The reaction CH3* + H* → CH2* + H2(g) (elimination from an adsorbed fragment; the group's H leaves with the other site's H, and its C atom bonds to that site) at two bonded surface atoms (In-CH3 and N-H) on InN (101̄0) surface, otherwise clean (1.61 nm² cell) was studied in r²SCAN+rVV10 (remark: other bonds change too), where its zero-point energy difference between transition state and initial state equals -0.04 eV and its ΔZPE of reaction (to separated products) equals -0.27 eV. A Fe interstitial in wurtzite gallium nitride in P6₃mc, #186 (charge +3, 5 unpaired electrons, no free-carrier scattering, 1e20 defects/cm³) was studied in PBEsol (partly with r²SCAN force constants) + T-matrix and Boltzmann transport (remark: the same calculation in r2SCAN missed its lab check on dopants that give free carriers; the defect's scattering is probably a little low; leaves out scattering by the defect's spin or reorientation), where its mode-averaged phonon-defect scattering rate at 1 THz with only the interatomic force constants (IFCs) perturbed equals 0.063 ns⁻¹, its mode-averaged phonon-defect scattering rate at 1.5 THz with only the interatomic force constants (IFCs) perturbed equals 0.39 ns⁻¹, its mode-averaged phonon-defect scattering rate at 2 THz with only the interatomic force constants (IFCs) perturbed equals 1.7 ns⁻¹, its mode-averaged phonon-defect scattering rate at 3 THz with only the interatomic force constants (IFCs) perturbed equals 29 ns⁻¹, its mode-averaged phonon-defect scattering rate at 4 THz with only the interatomic force constants (IFCs) perturbed equals 120 ns⁻¹ and its mode-averaged phonon-defect scattering rate at 6 THz with only the interatomic force constants (IFCs) perturbed equals 140 ns⁻¹. Within r²SCAN + defect scattering theory, the rearranged defect that replaces one Al with C in LiAl (lithium aluminide) in Fd3̄m, #227 (remark: not checked against measurements; may depend on the cell's size) is found to have a residual resistivity per atomic percent in the dilute limit of 305 μΩ cm per at.%. additional Si adatom on Rh(211) already carrying 4.5 Si atoms/nm² (1.78 nm² cell) was studied in RPBE//rev-vdW-DF2 (remark: the same calculation in rev-vdW-DF2 missed its lab check on clean surfaces), where its formation energy with SiH₄(g) and H₂(g) as reference states equals -1.41 eV. Within r²SCAN+rVV10//rev-vdW-DF2, Ir(cyclo-CCH₂CH₂CHCHCH₂CH₂CH)* → Ir* + cyclo-CCH₂CH₂CHCHCH₂CH₂CH* on Ir(100) (remark: this method puts whole depositions too far uphill) is found to have a reaction energy at infinite separation of the adsorbed species of 0.46 eV. the aqueous oxidation of the Si-Si bond of SiH(SiH3)2-SiH3 (a cluster model of silicon) by H2O2 with HCl (3 further explicit waters, etchant at 1 mol/L, its parts already together, one-step oxidation) was studied in ωB97M-V/SMD//B3LYP-D4 (remark: this method missed its lab check), where its gas-phase electronic contribution to ΔG‡ at 25 °C equals 121.6 kJ mol⁻¹, its solvation contribution to the Gibbs free energy of activation (implicit solvent, 25 °C) equals -33.1 kJ mol⁻¹, its zero-point vibrational energy (ZPVE) contribution to the Gibbs energy of activation at 25 °C equals -1.1 kJ mol⁻¹ and its thermal contribution to the activation enthalpy (excluding zero-point energy) at 25 °C equals -1.1 kJ mol⁻¹. Within PBEsol on r²SCAN geometries, Y in solid solution in TaN (tantalum nitride) in P6̄2m, #189 (rich limits set by the pure elements or spontaneous vacancies, ignoring other compounds) (remark: the same calculation in r2SCAN missed its lab check; may not be converged with the cell's size; this route is in doubt) is found to have an equilibrium activation energy for diffusion by the Ta vacancy mechanism, relative to its most stable site (Ta-rich limit) of 6.93 eV and an equilibrium E_a for Ta-vacancy-assisted diffusion from the ground-state site, N-rich of 4.24 eV. Within r²SCAN with semicore states, an O atom (bonded to 1 In, 2 Ga and 1 Zn at 1.88 to 2.32 Å) in a-InGaZnO (In:Ga:Zn = 1:2:1) (defect-free, quenched sample 7) (remark: such values missed their lab check; a learned potential made the glass) is found to have a ¹⁷O quadrupole coupling constant (C_Q) of 3.20 MHz.